compound; space group; case; functional; remark; result
the aqueous reaction HCl + AlCl2(NH2)(H2O) → NH3 + AlCl3(H2O); -; undissociated molecules at 1 mol/L in pure water, no explicit solvent; ωB97M-V/SMD//B3LYP-D4; checked against only a few measurements; "Gibbs free energy change for the reaction at 25 °C 6.9 kJ/mol; reaction electronic energy 5.4 kJ/mol"
antiparallel bilayer of GaSe-type InS sliding from AbbA BaaB to AbbA CbbC stacking; -; atomic planes listed from the bottom, A/B/C for anions and a/b/c for cations; DFT (LDA); not checked against measurements; "lattice constant a (taken from the isolated layer and kept fixed) 3.804 Å; sliding barrier out of AbbA CbbC stacking 20.10 meV per unit cell; sliding barrier per area (out of AbbA CbbC stacking) 1.604 meV/Å²; sliding barrier out of AbbA BaaB stacking 19.01 meV per unit cell; peak interlayer shear stress (out of AbbA CbbC stacking) 404 MPa"
hydroxylated β-Ga2O3(010), with 5.8 terminal OH and 5.8 bridging OH per nm²; -; "reaction O-GaEt2* + OH → O-GaEt(OH)* + Et (ligand's substitution by a radical; following O-H* + GaEt3 → O-GaEt2* + C2H6; the grafted Ga is bonded to one O and one OH of the surface), 1.37 nm² cell"; RPBE//r2SCAN+rVV10; "not checked against measurements; no saddle was found; the path ends above the lowest product, and the step's own rise may be far lower"; overall activation energy, largest rise from any state to a later one, with desorption included 0.00 eV
bare Ni(111) substrate; -; ordered monolayer of the carboxylic acid C12H25NO2 (R-COOH → RCOO* + ½ H2, R = 11-aminoundecyl); optB88-vdW on rev-vdW-DF2 geometries; this kind of calculation missed its lab check; packing density with the lowest energy per molecule among 3.85, 4.81 and 5.5 4.81 molecules/nm²
TaN; P-6m2; Au diffusing interstitially; DFT-r2SCAN; -; "Bader charge on Au in the most stable configuration -0.93 e; Au magnetic moment in the lowest-energy configuration 0.09 μB; relaxation volume in the lowest-energy state 28.6 Å^3; shortest Au-N distance in the lowest-energy state 2.04 Å; shortest Au-Ta distance in the lowest-energy state 2.42 Å"
amorphous In-Ga-Zn-O (In:Ga:Zn = 1:3:6); -; "13 O atoms (those within 4 Å of the defect) at an O vacancy holding one H (charge +1; as H on metal; the missing O was bonded to 3 In and 1 Zn; nearest metals In at 2.2 Å, In at 2.5 Å, Zn at 2.5 Å, In at 2.5 Å and In at 3.0 Å)"; DFT-r2SCAN; "not checked against measurements; a learned potential made the glass; without the cell's charged background, about 0.2 eV higher per unit of positive charge"; average initial-state O 1s core-level binding energy shift relative to the same atoms in the defect-free structure 0.13 eV
thermal ALD of NiAl on Al/Ni-terminated NiAl(110) from Ni(iPr-amd)2, then AlCl3, then H2; -; doses: 10 Pa for 2 s then 100 Pa for 10 s then 100 Pa for 10 s, with 5 s purges, iPr-amd: N,N'-diisopropylacetamidinate; a mean-field microkinetic model on RPBE//rev-vdW-DF2 (worse than guessing on published processes); "this model missed its lab check; the precursor already loosens a ligand as it lands; the model has no sink for the precursor's carbon, so any that stays limits growth; no growth of NiAl; that may be false, as this functional puts deposition too far uphill; not yet steady"; "net growth per cycle of aluminum at a deposition temperature of 400 °C -0.0086 atoms/nm²; net growth per cycle of nickel at a deposition temperature of 400 °C -0.0075 atoms/nm²"
monoclinic HfO2; -; defect pair of Sn on the Hf site and a Cu interstitial, charge +2, spin 1/2, about C1 symmetry, nucleus: O with 1 Cu at 1.91 Å and 3 Hf at 2.15 to 2.21 Å, 1.91 Å from the atom with the most spin; DFT-HSE06; -; "smallest-magnitude principal value of the ¹⁷O hyperfine tensor -23.1 MHz; principal component of A(¹⁷O) with the second-largest magnitude -23.3 MHz; principal component of A(¹⁷O) with the largest absolute value -72.2 MHz; core spin-polarisation contribution to A_iso(¹⁷O) 12.9 MHz"
one Re atom on free-standing monolayer 1H-MoTe2 with one Te vacancy in the upper face; -; where it lands from above; r2SCAN+rVV10; -; "electrons lost by Re according to Bader charge analysis -0.14 e; local magnetic moment on the Re atom from Hirshfeld partitioning 0.89 μB; M_tot 1 μB; minimum Re–Mo distance 2.40 Å; minimum Re–Te distance 2.92 Å"
ceria (CeO2); Fm-3m; interstitial K; r2SCAN with HSE06 band edges + a polaron self-interaction correction; "a lower state may be missing; such peaks were too low in GaN"; PL band maximum ħω_max for radiative capture of a VBM hole in charge state 0 2.76 eV
Si0.5Ge0.5(100)-(2×1):Cl surface with one Cl bonded to each dimer atom; -; one impact of a neutral 35 eV Ar atom, perpendicular incidence, target point 0.1 Å from the highest Si, line 0.64 Å from Cl lying 1.9 Å above the top and 0.10 Å from Si lying at the top, substrate at 0 K, depth zero at the host's highest atom and negative above it; r2SCAN molecular dynamics; one trajectory, not a mean; "projectile–nearest-atom separation at 35 fs 2.70 Å; projectile–nearest-atom separation at 45.8 fs 2.23 Å; projectile–nearest-atom separation at 113.7 fs 2.82 Å; projectile–nearest-atom separation at 233.3 fs 3.29 Å; projectile–nearest-atom separation at 329.3 fs 2.78 Å; projectile–nearest-atom separation at 395.3 fs 3.96 Å"
reaction Ru(tmm)(CO)3* → Ru(tmm)(CO)2* + CO* on Al-terminated RuAl(100) precovered with 6.2 CH3 per nm²; -; 1.61 nm² cell, tmm: trimethylenemethane; harmonic transition-state theory on rev-vdW-DF2; "this method missed its lab check on clean surfaces' barriers; DFT didn't follow the whole path; may be too fast, as any rise to the separated fragments isn't counted"; "log10 of the rate constant of the forward reaction in s⁻¹ at 200 °C -4.2; log10 of the rate constant of the forward reaction in s⁻¹ at 300 °C -1.7; log10 of the rate constant of the forward reaction in s⁻¹ at 400 °C 0.1; log10 of the reactive sticking probability at 300 °C, assuming no blocking by the layer -14.5"